Task: estimate the HISS result for Mg on Hf's site in HfO2 in Pca21 (net spin 0 μB at charge 0 and 1 μB at charge -1) (remark: one charge is never the lowest (negative U); such values missed their lab check).
Answer: E_rel (q = -1, from the q = 0 geometry) 4.74 eV

Q: What does HSE06 give for Cd on Si's site in diamond cubic Si in Fd-3m (net spin 3 μB at charge +1 and 2 μB at charge 0) (remark: the spin is unsure; such values missed their lab check)?
A: The E_rel (q = +1, from the q = 0 geometry) is 0.12 eV, the Huang–Rhys factor S for relaxation in charge state +1 from the geometry of charge state 0 is 5.6, the effective phonon energy at charge +1, +1/0 configuration coordinate is 22 meV, the E_rel (q = 0, from the q = +1 geometry) is 0.13 eV, the Huang–Rhys factor S for relaxation in charge state 0 from the geometry of charge state +1 is 5.5 and the effective phonon energy at charge 0, +1/0 configuration coordinate is 23 meV.

Q: What does HSE06 give for tungsten replacing aluminum in α-aluminum oxide (N↑ − N↓ equivalent to 1 μB at q = +2 and 2 μB at q = +1) (remark: a lower state was found; such values missed their lab check)?
A: The E_rel (q = +2, from the q = +1 geometry) is 1.17 eV, the Huang–Rhys factor S for relaxation in charge state +2 from the geometry of charge state +1 is 14, the effective phonon energy at charge +2, +2/+1 configuration coordinate is 75 meV, the E_rel (q = +1, from the q = +2 geometry) is 1.21 eV, the Huang–Rhys factor S for relaxation in charge state +1 from the geometry of charge state +2 is 15 and the effective phonon energy at charge +1, +2/+1 configuration coordinate is 74 meV.